Computed values

* MgCrO4 in Cmcm, (112) surface, ending in O over O: DFT (r2SCAN) surface energy σ 0.6 J/m^2
* cristobalite-like GeSe₂ in No. 122, (101) surface, half a layer of Se termination above Se and Ge: r2SCAN+rVV10 surface energy σ 0.6 J/m^2
* AgRu(SO₄)₂ in No. 12, (101̄) surface, O termination above 3 O: DFT (r2SCAN) surface energy σ 0.5 J/m^2
* KOH in P21/c, (100) surface, ending in H over O: DFT (r2SCAN) surface energy σ 0.1 J/m^2
* Pd₃S in No. 63, (110) surface, Pd termination above S, Pd and 2 Pd: DFT (r2SCAN) surface energy σ 1.1 J/m^2
* Ba2NiOsO6 in Fm-3m, (100) surface, ending in half a plane of Ba2O2 over NiOsO4: DFT (r2SCAN) surface energy σ 1.2 J/m^2
* Ba4SrCa4 in I4/mmm, (100) surface, ending in Ba over 2 Ca: DFT (r2SCAN) surface energy σ 0.4 J/m^2
* Mg₄PdPt₂Ag in No. 166, (101̄1) surface, half a layer of Ag termination above Mg: DFT (r2SCAN) surface energy σ 1.4 J/m^2
* Ta₆Mo₅Mn in No. 71, (011) surface, half a layer of Mn termination above Ta: DFT (r2SCAN) surface energy σ 3.1 J/m^2
* ordered Hg₀.₅Cd₀.₂₅Zn₀.₂₅S in No. 121, (001) surface, half a layer of Hg termination above 2 S: DFT (r2SCAN) surface energy σ 0.2 J/m^2
* kotoite-type Cd₃(BO₃)₂, (011) surface, O termination above CdO: DFT (r2SCAN) surface energy σ 0.7 J/m^2
* tetragonal BaTiO3 in P4mm, (110) surface, ending in half a plane of O over BaTiO: DFT (r2SCAN) surface energy σ 1.2 J/m^2
* Ir₃Si₇ in No. 229, (211) surface, half a layer of Si termination above 2 Si: DFT (r2SCAN) surface energy σ 1.4 J/m^2
* BaAu₂O₄ in No. 88, (101) surface, half a layer of Au termination above Ba: DFT (r2SCAN) surface energy σ 1.2 J/m^2
* NiSn(SO4)2 in C2/m, (100) surface, ending in half a plane of O over O: r2SCAN+U surface energy σ 0.4 J/m^2
* La₆P₅ in No. 12, (010) surface, half a layer of La₂P termination above La₂P₂: r2SCAN+rVV10 surface energy σ 1.1 J/m^2
* LaRu₂B₂ in No. 70, (001) surface, Ru termination above LaB₂: DFT (r2SCAN) surface energy σ 2.0 J/m^2
* Cd4BeS5 in I-4, (100) surface, ending in S over Cd and Cd: DFT (r2SCAN) surface energy σ 0.8 J/m^2
* In3PS3 in Pmn21, (010) surface, ending in InS over S, InS and InP: r2SCAN+rVV10 surface energy σ 0.7 J/m^2
* chalcopyrite ZnSnN₂, (110) surface, ZnSnN₂ termination above ZnSnN₂: DFT (r2SCAN) surface energy σ 1.7 J/m^2
* TaV4B6 in Cmmm, (131) surface, ending in B over VB2: DFT (r2SCAN) surface energy σ 3.1 J/m^2
* Cu2GaAlO4 in P-3m1, (10-10) surface, ending in CuO2 over GaAl: DFT (r2SCAN) surface energy σ 1.0 J/m^2
* D023 ZrAl3 in I4/mmm, (101) surface, ending in half a plane of Al over Al, Al and Zr: DFT (r2SCAN) surface energy σ 1.8 J/m^2
* NiPt3 in P63/mmc, (0001) surface, ending in NiPt3 over NiPt3: DFT (r2SCAN) surface energy σ 1.6 J/m^2
* La₃BiO₇ in No. 63, (011) surface, O termination above 2 O: DFT (r2SCAN) surface energy σ 0.8 J/m^2
* Ba₂RhO₄ in No. 139, (001) surface, O termination above Ba: DFT (r2SCAN) surface energy σ 0.5 J/m^2
* Ba2NiF6 in I4/mmm, (103) surface, ending in half a plane of F over F and F: r2SCAN+U surface energy σ 0.5 J/m^2
* Ta₃Zn₂N in No. 213, (100) surface, half a layer of TaN termination above Zn: DFT (r2SCAN) surface energy σ 2.8 J/m^2
* SrNi2(AsO4)2 in R-3, (0001) surface, ending in half a plane of Sr over O: r2SCAN+U surface energy σ 0.5 J/m^2
* C₁₄H₁₀Li₂O₆ in No. 14, (001) surface, H termination above H, H and O: r2SCAN+rVV10 surface energy σ 0.2 J/m^2
* CaAgSb in No. 186, (101̄0) surface, AgSb termination above 2 Ca: r2SCAN+rVV10 surface energy σ 1.1 J/m^2
* rutile PdO₂, (001) surface, half a layer of PdO₂ termination above PdO₂: DFT (r2SCAN) surface energy σ 1.8 J/m^2